First-principles data

| compound | system | functional | remark | result |
|---|---|---|---|---|
| regular Si-O bond near the interface of HfO2/SiO2 on Si(110) | 1.0 Å into the amorphous SiO2 from interface 1, the upper (110) face of Si against SiO2, total charge 0, reaction: among the atoms of Si-O + H2, a step that breaks H-H and forms O-H and Si-H | HISS | one path at one site in one model; may include a change elsewhere in the stack; the reactants have a lower arrangement; not checked against measurements | energy of the initial state with respect to the neutral site plus free H2 0.87 eV |
| vacant O site near the boundary between non-crystalline ZrO2 and non-crystalline Al2O3 | 5.2 Å into the amorphous Al2O3 from interface 1, total charge 0, reaction: the O vacancy + H2 → 2 H on its cations | HSE06 | one path at one site in one model; not checked against measurements | energy of the initial state with respect to the neutral site plus free H2 0.76 eV; saddle-point energy relative to the neutral site and H2 at infinite separation 1.31 eV; relative energy of the final state (zero: separated neutral site and H2 gas molecule) -0.79 eV |